DFT results

gas-phase reaction Hf(MeCp)2Me(OMe) + NH3 → Hf(MeCp)2Me(NH2) + MeOH by ωB97M-V -> transition-state imaginary wavenumber (magnitude) 110 cm⁻¹, d(N-H) of the breaking bond in the transition state 1.486 angstrom, d(Hf-O) of the breaking bond in the transition state 2.305 angstrom, internuclear distance of the partially formed O-H bond in the activated complex 1.058 angstrom, internuclear distance of the partially formed Hf-N bond in the activated complex 2.295 angstrom
monoclinic hafnium dioxide, Ni-on-Hf substitution, in its lowest form at each charge by DFT-HSE06 (remark: the supercell may bias an open shell's anisotropy; not checked against measurements) -> formation energy change ΔE_form at the VBM for defect charge -2 and a -1.5% hydrostatic change in cell volume 51 meV, formation energy change ΔE_form at the VBM for defect charge -2 and a +1.5% hydrostatic change in cell volume -21 meV, E_form(ε_biax = -2%) − E_form(ε_biax = 0), (001) plane, q = -2, EF = EV 122 meV, E_form(ε_biax = +2%) − E_form(ε_biax = 0), (001) plane, q = -2, EF = EV -86 meV, formation energy change ΔE_form at the VBM for defect charge -2 (uniaxial stress ∥ [100], -1% strain) 86 meV, formation energy change ΔE_form at the VBM for defect charge -2 (uniaxial stress ∥ [100], +1% strain) -86 meV